TASK predicts that a two-dimensional crystal of InGa₃Se₃S (space group Pm) (2 layers) (remark: doubtful) has an ionization energy of 5.98 eV.